compound  space group  system  functional  remark  harmonic average of the effective mass of holes over crystal directions [m0]
orthorhombic InGa2AsPSb  #31  2:2 superlattice  r²SCAN  doubtful: the gap is so narrow that the bands may be inverted  0.119